First-principles data

Y3ScS6 in P21/m by r²SCAN => elastic modulus c46 3.8 GPa
γ-Li₃O₄P by r²SCAN => elastic modulus c11 134 GPa, elastic modulus c12 65.2 GPa, elastic modulus c13 39.1 GPa, elastic modulus c22 131 GPa, elastic modulus c23 47.8 GPa, elastic modulus c33 124 GPa
Au6Ga in R-3 by r²SCAN (remark: elastically unstable) => elastic modulus c11 176 GPa, elastic modulus c12 128 GPa, elastic modulus c13 103 GPa, elastic modulus c33 137 GPa, elastic modulus c44 -6.1 GPa, elastic modulus c14 21.5 GPa
C₁₀H₁₂BrNO₃S in P2₁, #4 by r2SCAN+rVV10 => elastic modulus c44 5.2 GPa, elastic modulus c55 7.0 GPa, elastic modulus c66 4.2 GPa, elastic modulus c15 2.3 GPa, elastic modulus c25 2.7 GPa, elastic modulus c35 -2.4 GPa
CoSeO₄·5H₂O in P-1, #2 by r2SCAN+U+rVV10 => elastic modulus c11 69.6 GPa, elastic modulus c12 36.5 GPa, elastic modulus c13 26.0 GPa, elastic modulus c22 64.9 GPa, elastic modulus c23 23.7 GPa, elastic modulus c33 55.2 GPa
La2MgAlN in P4/mmm by r²SCAN => elastic modulus c11 146 GPa, elastic modulus c12 27.4 GPa, elastic modulus c13 49.9 GPa, elastic modulus c33 96.4 GPa, elastic modulus c44 61.1 GPa, elastic modulus c66 35.2 GPa
Ca₄S₈Y₃ in C2/m, #12 by r²SCAN => elastic modulus c11 162 GPa, elastic modulus c12 24.0 GPa, elastic modulus c13 23.6 GPa, elastic modulus c22 156 GPa, elastic modulus c23 24.5 GPa, elastic modulus c33 148 GPa
CaPtSi₃ in I4mm, #107 by r²SCAN => elastic modulus c11 160 GPa, elastic modulus c12 72.5 GPa, elastic modulus c13 89.2 GPa, elastic modulus c33 197 GPa, elastic modulus c44 59.3 GPa, elastic modulus c66 40.3 GPa
B₂Ba₂CoO₆ in C2/m, #12 by r2SCAN+U => elastic modulus c11 168 GPa, elastic modulus c12 119 GPa, elastic modulus c13 29.8 GPa, elastic modulus c22 253 GPa, elastic modulus c23 64.4 GPa, elastic modulus c33 103 GPa
Ag₂GaMgS₄ in I-4, #82 by r²SCAN => elastic modulus c11 74.2 GPa, elastic modulus c12 63.6 GPa, elastic modulus c13 56.3 GPa, elastic modulus c33 68.3 GPa, elastic modulus c44 16.1 GPa, elastic modulus c66 24.4 GPa
Ge₆Ho₄Ir₇ in Im-3m, #229 by r²SCAN => elastic modulus c11 306 GPa, elastic modulus c12 112 GPa, elastic modulus c44 115 GPa
Ta4NbW3 in Pmmm by r²SCAN => elastic modulus c11 341 GPa, elastic modulus c12 188 GPa, elastic modulus c13 183 GPa, elastic modulus c22 319 GPa, elastic modulus c23 207 GPa, elastic modulus c33 322 GPa